Calculated properties

Compound, Space group, Functional, Remark, Result
Ti-Pd-Al compound TiPd4Al3, "R-3m, #166", r²SCAN, -, intraband plasma frequency 3.48 eV; rms electron group velocity at EF 3.58 ×10⁵ m/s; bulk resistivity × electron mean free path 16.9 ×10⁻¹⁶ Ω m²; minimum plasma energy ħω_p 3.37 eV; maximum Drude plasma frequency 3.54 eV; product of bulk resistivity and mean free path (ρ0λ) along the optimal axis 16.4 ×10⁻¹⁶ Ω m²
Cu3Se4, C2/m, r²SCAN, -, hyperbolic bandwidth 0.00 eV; average interband contribution to Im(ε) in the 800–2500 nm range 28
Zr4CN, "I4_1md, #109", r²SCAN, -, intraband plasma frequency 3.32 eV; rms electron group velocity at EF 3.33 ×10⁵ m/s; bulk resistivity × electron mean free path 16.5 ×10⁻¹⁶ Ω m²; minimum plasma energy ħω_p 3.23 eV; maximum Drude plasma frequency 3.48 eV; product of bulk resistivity and mean free path (ρ0λ) along the optimal axis 14.8 ×10⁻¹⁶ Ω m²
Pd-Cu-Sn compound Pd2CuSn, "Pmma, #51", r²SCAN, -, reflectance at a wavelength of 450 nm 54 %; reflectance at a wavelength of 550 nm 62 %; reflectance at a wavelength of 633 nm 65 %; reflectance at a wavelength of 650 nm 64 %
potassium sodium osmium chloride (KNaOsCl6), "P312, #149", r²SCAN+rVV10, -, electron density-of-states effective mass 9.9 m₀; electron effective density of states (Nc) at 300 K 7.8e+20 cm^-3; energy separation to the next conduction band of the same spin 0.00 eV; effective mass of a hole (m*h) 16 m₀; valence band DOS mass 12 m₀; Nv at 300 K 1e+21 cm^-3
MgZn12Ga6, R-3, r²SCAN, elastically unstable, mass density 6.87 g/cc
silver osmium fluoride (AgOs2F12), "P-1, #2", r²SCAN+rVV10, -, magnetic moment per atom 0.33 μB/atom
Ca-Nb-Al compound CaNb2Al4, "I4/mmm, #139", r²SCAN, -, unscreened free-electron (Drude) plasma energy 4.50 eV; smallest principal value of unscreened ħω_p 4.02 eV; lowest plasmon energy 16.18 eV; absorptance averaged over the solar spectrum in the opaque limit 43 %; light transmittance τv of a 10 nm layer 28 %; hyperbolic bandwidth 0.00 eV
Ni-Pd-Pt compound Ni4PdPt3, "P4/mmm, #123", r²SCAN, -, unscreened free-electron (Drude) plasma energy 6.19 eV; smallest principal value of unscreened ħω_p 6.00 eV; LSPR quality factor −ε′/ε″ (λ = 633 nm) 0.77; absorptance averaged over the solar spectrum in the opaque limit 27 %; light transmittance τv of a 10 nm layer 25 %; hyperbolic bandwidth 0.00 eV
Y-Ir-Bi compound Y5Ir2Bi, "I4/mcm, #140", r²SCAN, -, C11 101 GPa; C12 55.5 GPa; C13 53.2 GPa; C33 57.2 GPa; C44 29.2 GPa; C66 26.5 GPa
calcium rhodium gallium silicide (Ca2Rh5Ga2Si), "P4/mbm, #127", r²SCAN, -, intraband plasma frequency 2.68 eV; rms electron group velocity at EF 4.12 ×10⁵ m/s; bulk resistivity × electron mean free path 30.9 ×10⁻¹⁶ Ω m²; minimum plasma energy ħω_p 2.48 eV; maximum Drude plasma frequency 2.78 eV; product of bulk resistivity and mean free path (ρ0λ) along the optimal axis 29.2 ×10⁻¹⁶ Ω m²
rubidium manganese plutonium chloride (RbMnPuCl6), "P-31c, #163", r²SCAN+U, -, electric field gradient (EFG) Vzz at rubidium nuclei -1.56 ×10²¹ V/m²; asymmetry parameter η of the Rb EFG tensor 0.14; Rb quadrupolar coupling constant CQ (absolute value) 5.05 MHz; maximum rubidium nuclear quadrupole resonance (NQR) frequency 2.53 MHz; electric field gradient (EFG) Vzz at manganese nuclei -0.23 ×10²¹ V/m²; asymmetry parameter η of the Mn EFG tensor 0.76
C18H16B2F8N4, "P-1, #2", HSE06, -, theoretical Eg^dir 2.86 eV; bandgap calculated with spin–orbit coupling (SOC) 2.83 eV
cesium yttrium zinc telluride (CsYZnTe3), "Cmcm, #63", r²SCAN+rVV10, -, electric field gradient (EFG) Vzz at cesium nuclei 3.57 ×10²¹ V/m²; asymmetry parameter η of the Cs EFG tensor 0.42; Cs quadrupolar coupling constant CQ (absolute value) 0.296 MHz; maximum cesium nuclear quadrupole resonance (NQR) frequency 0.062 MHz; electric field gradient (EFG) Vzz at yttrium nuclei 2.89 ×10²¹ V/m²; asymmetry parameter η of the Y EFG tensor 0.26
SrPt2Al5, Immm, r²SCAN, -, NN Pt–Al separation 2.39 Å; NN Sr–Pt separation 3.35 Å
lithium manganese nitride (Li2MnN2), "P-3m1, #164", r²SCAN shifted to the HSE06 gap, -, refractive index extrapolated to infinite wavelength 2.98; electronic part of the relative permittivity (εel) 8.86; index of refraction at 589 nm 3.53; optical birefringence (λ → ∞) 0.527; birefringence value (Δn) at λ = 589 nm 0.961; photon energy at which the direct absorption coefficient reaches 1 μm⁻¹ 2.32 eV